Simulation summary

Compound  Symmetry  System  Theory  Computed LDA band gap [eV]
BeGa2GeN4  P-42m  compare: mixture  DFT-LDA  2.67